DFT results

compound, space group, case, theory, remark, result
"Ir(111), with a quarter layer of O in fcc hollows (2×2)", -, "C atom (bonded to 3 H and C; one of 2 alike) of intact adsorbed AlMe2(OiPr), coverage 0.98 per nm²", RPBE ΔSCF on r2SCAN+rVV10 geometries, "its lab check passed, but had no case like this; at best metastable, as a reacted form is lower", "core-level C 1s binding energy (from the Fermi level, calibrated to one measured line) 283.93 eV"
reaction Ni(CH2CHCH2)Cp(g) + SiH4(g) → NiSi(s) + 8/5 CpH(g) + 11/5 H2(g), -, -, r2SCAN+rVV10//rev-vdW-DF2, "this method missed its lab check, putting depositions too far uphill", electronic reaction energy -1.24 eV; reaction free energy with each gas at 1 bar (200 °C) -2.33 eV; reaction free energy with each gas at 1 bar (300 °C) -2.53 eV; reaction free energy with each gas at 1 bar (400 °C) -2.74 eV
alpha-lanthanum carbide, -, structure optimized with r2SCAN, r2SCAN + spin-orbit coupling + Boltzmann transport with a constant mean free path, the same calculation in r2SCAN missed its lab check, ordinary weak-field Hall coefficient at 295 K (negative if electron-like) (field along a) -2.68 ×10⁻¹⁰ m³/C; ordinary weak-field Hall coefficient at 295 K (negative if electron-like) (field along c) -2.80 ×10⁻¹⁰ m³/C; ordinary weak-field Hall coefficient at 295 K (negative if electron-like) (averaged over directions) -2.72 ×10⁻¹⁰ m³/C
gaseous Mo(NMe2)4, -, name: tetrakis(dimethylamido)molybdenum, ωB97X-D3(BJ), -, zero-point energy 8.953 eV
clean TiN(100), -, "MoCl5 adsorbed on a full inhibitor layer of pyrrole (bound by pyrrole → C4H4N* + ½ H2; 3.9 per nm²), A = 1.78 nm², P = 10 Pa", transition-state theory on optB88-vdW//r2SCAN+rVV10, not checked against measurements; with estimated vibrations, "log10 of the equilibrium fractional coverage by the intact molecule, ignoring reactions (400 °C) -1.1"
Sn-doped 3C-SiC (F-43m) with 3.12% of the C sites substituted (1.5×10²¹ cm⁻³), -, "periodic neutral impurities, r2SCAN lattice of the undoped host, spin-orbit coupling neglected", LAK on r2SCAN geometries, not checked against measurements, calculated band gap of the undoped host 2.134 eV; calculated gap between the doped cell's filled and empty bands (at the sampled k-points) 0.633 eV
the reaction AlHI* → AlI* + H* on Mo(110), -, -, r2SCAN+rVV10//rev-vdW-DF2, the same calculation in rev-vdW-DF2 missed its lab check; an adsorbate has partly split, activation barrier from the adsorbed reactant 0.00 eV
InGaZnO4 in a low-density amorphous state at 5.53 g/cm³, -, "O atom (bonded to 1 In and 3 Zn; 2.91 Å from the defect) at interstitial H (charge -1; as H on metal; nearest metals Zn at 1.7 Å, Ga at 1.8 Å, Zn at 2.2 Å, Ga at 2.9 Å and Ga at 3.1 Å)", DFT-r2SCAN, "such values missed their lab check; a learned potential made the glass; usually not the lowest form at this charge; the sign means little, as η is near 1", quadrupole coupling C_Q of ¹⁷O -1.66 MHz; field-gradient asymmetry η 0.94
gaseous MoO(OH)⁺, -, cation of: hydroxooxomolybdenum, ωB97M-V//ωB97X-D3(BJ), -, ground-state spin multiplicity 3
gas-phase electron-impact dissociative ionization e + Mo(CO)2(N2) → Mo(CO)(N2)⁺ + CO + 2e, -, -, CCSD(T)//ωB97X-D3(BJ), not checked against measurements; a large triples correction, thermochemical threshold energy at 0 K 8.43 eV
"SrTiO3 (perovskite, 8 f.u.) with Sc-for-Ti substitution (×2) and O vacancy (×1)", -, "lowest-energy configuration found, zero stress, space group P1, pseudocubic axes with a ≤ b ≤ c", PBEsol on r2SCAN+rVV10 geometries, not checked against measurements, mean Born effective charge of Sr along a 2.48 e; mean Born effective charge of Sr along b 2.53 e; mean Born effective charge of Sr along c 2.58 e; mean Born effective charge of Sc along a 4.88 e; mean Born effective charge of Sc along b 4.80 e; mean Born effective charge of Sc along c 5.19 e
the gas-phase dissociative ionization e⁻ + SnCl2(NMe3) → SnCl(NMe3) + Cl⁺ + 2 e⁻, -, -, PBE0-D3(BJ)//ωB97X-D3(BJ), not checked against measurements, thermochemical threshold energy at 0 K 17.10 eV
gaseous GaH2, -, name: gallium dihydride, r2SCAN-D4//ωB97X-D3(BJ), not checked against measurements, vertical ionization energy 8.16 eV; adiabatic ionization energy 7.16 eV; vertical electron affinity 0.67 eV; adiabatic electron affinity 1.10 eV; anion vertical detachment energy 1.45 eV
non-crystalline In–Ga–Zn oxide with [In]:[Ga]:[Zn] = 1:1:4, -, "O atom (neighbours Zn at 1.96 Å (which has 4 O), Zn at 1.98 Å (4 O), Zn at 2.02 Å (4 O), Zn at 2.07 Å (5 O)), melt-quench model no. 4, without defects, 1 eV smearing, energy calibration from the experimental ZnO peak position", r2SCAN with half a core hole, not checked against measurements; a learned potential made the glass, peak cross-section of the O K-edge absorption (1st of 4 peaks) 1.09 Mb; peak cross-section of the O K-edge absorption (2nd of 4 peaks) 0.94 Mb; peak cross-section of the O K-edge absorption (3rd of 4 peaks) 0.82 Mb; peak cross-section of the O K-edge absorption (4th of 4 peaks) 0.48 Mb
amorphous Ga2O3, -, "Ga atom (bonded to 4 O; 3.99 Å from the defect) at an O vacancy holding two H (charge +2; as one H on metal and a hydroxyl; the missing O was bonded to 4 Ga; nearest metals Ga at 1.8 Å, Ga at 2.1 Å, Ga at 2.2 Å, Ga at 2.4 Å and Ga at 3.3 Å)", DFT-r2SCAN, such values missed their lab check; a learned potential made the glass, quadrupole coupling C_Q of ⁷¹Ga -3.7 MHz; field-gradient asymmetry η 0.46
AlN (aluminium nitride), -, "As_Al center, charge +2, atom: Al with 4 N at 1.86 to 1.97 Å, 3.2 Å from the defect", HSE06 ΔSCF on r2SCAN geometries, "such values missed their lab check, which had only other elements", core-level Al 2p binding-energy shift (relative to the perfect crystal) 1.17 eV
4-layer WSe2 with AbA BcB CaC AcA stacking, -, "stacking listed bottom to top, anions in uppercase", rev-vdW-DF2, not checked against measurements, lattice constant (fixed at the lone layer's) 3.299 Å; interlayer binding energy (per interface) 22.66 meV/Å²; electrostatic potential step (vacuum above minus below) -107.0 mV; out-of-plane 2D polarization (positive upward) -0.947 pC/m
aluminum adatom on the L1_2-type Al3Lu(100) face terminated by both aluminum and lutetium, -, most stable bulk-truncated termination, RPBE, the same calculation in r2SCAN missed its lab check on pure metals' adatoms, "migration barrier 0.10 eV; activation energy of diffusion, formation plus migration (stoichiometric crystal at 300 °C) 1.08 eV"
wurtzite-type AlN with yttrium substituted on 16.7% of the cation sites, -, "uniform switching path through layered-hexagonal, (0001) film, ε_biax = -2%, one quasirandom Al40Y8N48 cell", r2SCAN+rVV10, not checked against measurements, "switching barrier 535.0 meV per formula unit; energy of the reversed state relative to the start, with the dopants left in place 7.5 meV per formula unit"
Zr (zirconium), #194, "vacancy-mediated migration of Ta, substituting for Zr, as a complex with a vacant Zr site", PBEsol on r2SCAN geometries, the same calculation in r2SCAN missed its lab check on differences between solutes, activation energy of diffusion with equilibrium vacancies 2.95 eV; activation energy of diffusion at a fixed vacancy concentration 0.77 eV
amorphous In-Ga-Zn oxide (In:Ga:Zn = 1:3:2), -, "O atom (of a hydroxyl; neighbours Ga at 1.91 Å (which has 5 O), Zn at 2.38 Å (5 O), In at 2.44 Å (4 O); H at 0.988 Å; 0.99 Å from the defect) at interstitial H (charge -1; as a hydroxyl; nearest metals Ga at 2.4 Å, Ga at 2.5 Å, Zn at 2.6 Å, Zn at 2.7 Å and In at 2.8 Å)", r2SCAN ΔSCF, "a learned potential made the glass; metals trap two of the electrons, and in HSE06 such forms are almost never as stable as charge +1; without the cell's charged background, about 0.2 eV higher per unit of positive charge", core-level O 1s binding-energy shift (relative to its element's mean in the defect-free film) -0.20 eV
BPSG with an atomic ratio B:P:Si = 3:2:14 (modeled as Si28B6P4O75), -, "one Cl2 molecule, in the ring of 11 Si, 2 B, 1 P and 14 O atoms forming one cell's bottleneck, centered 1.82 Å from the closest atom of the undeformed glass, with a closest contact of 2.68 Å between Cl and O", transition-state theory on r2SCAN+rVV10, not checked against measurements; the glass is a bond-switching model; may hold only below about 10^5 Pa; uncertain by an order of magnitude or more; a real film may be far more permeable, "log10 of the permeability in mol/(m s Pa) (that cell's, dilute gas, 25 °C) -34.1"
cubic rocksalt (B1) Al0.67Sc0.33N with 8.33% boron substitution on the cation sublattice, -, "zero stress, one Al28Sc16B4N48 special quasirandom structure (SQS)", r2SCAN+rVV10, -, mean Bader charge of Al 2.52 e; mean Bader charge of Sc 1.89 e; mean Bader charge of B 2.24 e; mean Bader charge of N -2.29 e
amorphous SiO2 with 4.1 OH per nm², -, "octylphosphonic acid adsorbed, 2.90 nm² cell, gas at 10 Pa", transition-state theory on HSE06-D3(BJ)//r2SCAN+rVV10, not checked against measurements; one patch of a glass that a learned potential made; the slab has a lower form, "log10 of the equilibrium fractional coverage by the intact molecule, ignoring reactions (250 °C) -0.1"
a-Si3N4 with 4.3 NH2/nm² and 4.3 NH/nm², -, "reaction [C2H3O2]* + Ru(C6H6)(chd) → [C2H3O2]Ru(C6H6)* + chd (Ru(C6H6)(chd) = (benzene)(1,3-cyclohexadiene)ruthenium) at a full inhibitor layer of acetic acid (bound by AcOH + NH2* → C2H3O2* + NH3; 4.3 per nm²), A = 1.16 nm², P = 10 Pa", transition-state theory on r2SCAN+rVV10, "not checked against measurements; from a constrained structure, not a true saddle; its edge-sharing tetrahedra may be unusually reactive; one patch of a glass that a learned potential made; the slab has a lower form; the true top may be higher; with estimated vibrations", Arrhenius activation energy of the reaction from the adsorbed state (250 °C) 3.43 eV; log10 of the prefactor of the reaction from the adsorbed state in s⁻¹ (250 °C) 13.3; log10 of the rate constant of the reaction from the adsorbed state in s⁻¹ (250 °C) -19.8; log10 of the reaction probability per collision (250 °C) -31.0
amorphous Al2O3 surface with an OH density of 7.2 nm⁻², -, "reaction O-H* + Hf(NMe2)4 → O-Hf(NMe2)3* + HNMe2 (Hf(NMe2)4 = tetrakis(dimethylamido)hafnium) at a full inhibitor layer of (dimethylamino)trimethylsilane (bound by SiMe3(NMe2) + H* → SiC3H9* + C2H7N; 2.7 per nm²), 1.11 nm² supercell", r2SCAN+rVV10, one patch of a glass that a learned potential made; the slab has a lower form, Bader charge of the reacting O atom at the transition state -1.51 e; Bader charge of the reacting H atom at the transition state 0.55 e; Bader charge of the reacting Hf atom at the transition state 2.49 e; Bader charge of the reacting N atom at the transition state -1.26 e
CH2C(O)CHC(CH2)O* → CH2C(O)CHC(CH)O* + H* on Ru(10-11), -, -, RPBE//rev-vdW-DF2, not checked against measurements, reaction energy (each species adsorbed separately) 0.34 eV
non-crystalline In–Ga–Zn oxide with [In]:[Ga]:[Zn] = 1:1:2, -, "O atom (bonded to 3 In and 1 Zn at 1.88 to 2.48 Å), melt-quench model no. 2, without defects", DFT-r2SCAN, such values missed their lab check; a learned potential made the glass, quadrupole coupling C_Q of ¹⁷O 3.91 MHz; field-gradient asymmetry η 0.47
pair of neutral Ge and Os atoms in vacuum, -, "lowest-energy electronic solution found, vs. two non-interacting atoms", scalar-relativistic LDA, not checked against measurements, interaction energy (0.35 Å apart) 8367.5 eV; interaction energy (0.4 Å apart) 5692.5 eV; interaction energy (0.45 Å apart) 4005.8 eV; interaction energy (0.5 Å apart) 2874.8 eV; interaction energy (0.6 Å apart) 1501.6 eV; interaction energy (0.7 Å apart) 822.2 eV
gas-phase dissociative ionization e⁻ + GeMe(OMe) → GeMe⁺ + OCH3 + 2 e⁻, -, -, r2SCAN-D4//ωB97X-D3(BJ), not checked against measurements, thermochemical threshold energy at 0 K 10.83 eV
CaF2 (calcium difluoride), #225, Sc_Ca center, DFT-r2SCAN, -, "unpaired electrons (charge +1) 0.0; unpaired electrons (charge 0) 1; unpaired electrons (charge -2) 1; local moment on the Sc atom (charge 0, in its PAW sphere) 0.81 μB; local moment on the Sc atom (charge -2, in its PAW sphere) 0.56 μB"
pair of neutral O and Ru atoms in vacuum, -, "lowest-energy electronic solution found, vs. two non-interacting atoms", scalar-relativistic r2SCAN, not checked against measurements, interaction energy (0.15 Å apart) 11501.8 eV; interaction energy (0.2 Å apart) 6731.4 eV; interaction energy (0.25 Å apart) 4205.0 eV; interaction energy (0.3 Å apart) 2739.2 eV; interaction energy (0.35 Å apart) 1859.9 eV; interaction energy (0.4 Å apart) 1312.9 eV